Calculated properties

DFT-PBEsol gives TaMn2Ga (P4/mmm) (+2.4% biaxial strain in the (001) plane) a volume of 13.3 Å³/atom.

r2SCAN+rVV10 gives Ge2HgS2Te (P-3m1, No. 164) (at 4.5 GPa) a volume of 20.8 Å³/atom.